[RPBE ΔSCF on r²SCAN+rVV10 geometries] pristine TiN (100) facet, surface Ti atom (bonded to 5 N, and to N of the adsorbate; 0.1 Å below the adsorbate-free surface's top heavy atom) beside intact adsorbed imidazole, coverage 0.86 per nm² (remark: its lab check passed, but had no case like this; its calibration, in a metal, may not carry over; the hole is probably overscreened in this small cell): core-level Ti 2p3/2 binding energy (from the Fermi level, calibrated to one measured line) = 454.88 eV